* tetragonal Ba5Sb2O2 (space group P4/mmm): r2SCAN+rVV10 shear modulus 17 GPa, Young modulus 46 GPa
* monoclinic MnPt2Se6 (space group C2/m): r²SCAN compression modulus 70 GPa
* rhombohedral Sc3InSe6 (space group R3): r²SCAN κ_L along a at room temperature (BTE, r2SCAN) 1.69 W/m-K, lattice contribution to the thermal conductivity along b at room temperature (Boltzmann transport, r2SCAN meta-GGA) 1.69 W/m-K, κ_ph ∥ c (300 K, BTE, r2SCAN) 2.21 W/m-K, r2SCAN BTE mean free path Λ_50 at 50% thermal conductivity accumulation at room temperature 28.3 nm, directionally averaged lattice thermal conductivity κ_l at room temperature for a monoisotopic composition (Peierls–Boltzmann equation, r2SCAN) 1.88 W/m-K, τ_4ph⁻¹/τ_tot⁻¹ for heat-carrying modes (r2SCAN-BTE, T = 300 K) 7.0 %
* tetragonal Cu2InGaSe4 (space group I-4): r²SCAN highest principal lattice thermal conductivity (LTC) at room temperature from an r2SCAN phonon BTE calculation 6.57 W/m-K
* monoclinic Cu2CdSnTe2Se2 (space group C2): HSE06 enthalpy of formation -0.41 eV/atom
* Y2PdSb2 (space group P-4m2): Meep, on r2SCAN+rVV10 365 nm extinction ratio as a wire-grid polarizer 27.6 dB, WGP transmittance at 365 nm 66 %
* orthorhombic BaCaV2O7 (space group Pnma): r2SCAN+U four-phonon contribution to the total scattering rate of heat-carrying phonons at room temperature (BTE, r2SCAN+U) 22.6 %
* Ba4Fe2Se4I5 (space group I4/m): HSE06 theoretical energy gap 2.15 eV
* orthorhombic Mn3Pd5 (space group Cmmm): r²SCAN highest magnetic moment on any atom 4.16 Bohr magnetons, μ_0M 0.42 T, absolute spin polarisation at the Fermi level 4 %, energy gain of the FM state over the most stable alternative spin configuration -82 meV per magnetic atom [experiment: ordered moment = 4.2 μB (orthorhombic, powder, for Mn, one of two inequivalent Mn sites, neutron diffraction)]
* orthorhombic Ca2Ni3Si5 (space group Ibam), (121) surface, no spin: r²SCAN surface energy per unit area 1.37 J m-2
* tetragonal Sr4Zr3TiO12 (space group P4/mmm), (100) surface: r²SCAN (remark: perhaps lowered by a distortion) surface energy per unit area 1.13 J m-2
* alpha-rhodium(III) oxide, temperature: 300, mass of: Rh, mass: 27.0: Boltzmann equation in the hybrid HSE06, with Rh's mass set to 27 HSE06 Boltzmann-transport mean phonon thermal conductivity at room temperature with mass substitution on one element 115.08 W/m-K, phonon thermal conductivity κ_ph in the best heat-conducting direction at room temperature from HSE06 Boltzmann transport, with the mass of one atomic species altered 132.14 W/m-K, smallest principal value of the HSE06 BTE lattice thermal conductivity tensor at room temperature with the mass of one element artificially altered 106.55 W/m-K, κ_L,max/κ_L,min at room temperature (HSE06 phonon BTE, mass of one element altered) 1.24, isotopically pure κ_lat at room temperature (orientational average, phonon BTE, HSE06, mass substitution on one element) 115.72 W/m-K, average phonon linewidth-to-frequency ratio at room temperature from the HSE06 Boltzmann transport equation with the mass of one element altered 0.19 %
* monoclinic Na3CuFe2O6 (space group C2/m): r2SCAN+U volume 10.4 Å³ per atom
* trigonal TiVPbC (space group P-3m1): linear response in PBEsol λ 0.36
* orthorhombic GdScS3 (space group Pnma): r²SCAN ρ 4.60 g/cm^3, formation energy ΔE_cp relative to the most competing phases -3 meV atom⁻¹, cohesive energy E_c 5.67 eV/atom
* orthorhombic dicalcium germanide, (210) surface: r²SCAN surface energy per unit area 0.80 J m-2